DFT results

| Crystal | Functional | Remark | Result |
|---|---|---|---|
| monoclinic HfO2 (11-1) covered by monoclinic ZrO2 (11-1) | r2SCAN+rVV10 | - | work of separation (WoS) 2.83 J/m²; minimum distance across the interface d_min 2.05 angstrom; interface dipole -0.25 eV |
| I4/m CsAgO(100) on Pmc21 AlGaN2(010) [wurtzite (10-10)] | r2SCAN+rVV10 with HSE06 band edges | - | valence band step from the substrate to the film 1.28 eV; conduction band step from the substrate to the film -0.38 eV |
| Ca0.5Pb0.5HfO3/LaInO3 heterojunction, strained to LaInO3 (001) | a dielectric-dependent hybrid+SOC | this method failed a lab check: barrier for electrons | conduction band step from the first layer to the second layer -0.417 eV |
| 4H-SiC (000-1)–Ir2Si interface | r2SCAN with HSE06 band edges | this method failed its lab check | φBn 1.44 eV; φBp 1.69 eV |
| NiAl(110) on ZrO2-ended BaZrO3(001) (cubic perovskite structure) | r2SCAN+rVV10 | - | interfacial distance 2.20 angstrom |
| Sr3Be on top of a-Al2O3 | DFT-r2SCAN | a learned potential made the glass | work function of the separated electrode 2.614 eV |
| N-terminated diamond (110)–Hf2Cu interface | r2SCAN with HSE06 band edges | this method failed its lab check | φBn 2.47 eV; φBp 2.83 eV |
| Si–a-Nb0.8Y0.2O2.3 interface | dielectric-dependent PBE0 | a learned potential made the glass; this method failed its lab check | calculated band gap of the dielectric 5.302 eV |